We ran r2SCAN meta-GGA on the (001) surface of NbPO5 (space group C2/c) and found that its ionization potential (IP) is 7.7 eV. We ran DFT (PBEsol) on Ni4Pd13Sn3 (space group No. 123) (remark: the magnetic order is undecided) and found that its largest site-resolved magnetic moment is 0.81 μ_B, its μ_0M_s is 0.15 T, its absolute value of the spin polarization at EF is 72 % and its lowest energy among non-FM spin configurations, referenced to FM is 0.0 meV per magnetic atom.